[r²SCAN] La2PtSn2 (space group C2/m): calculated band gap = 0.00 eV
[HSE12s] YMoN3 (space group Pmc21), (010) surface, 11.8 Å film: calculated band gap = 2.08 eV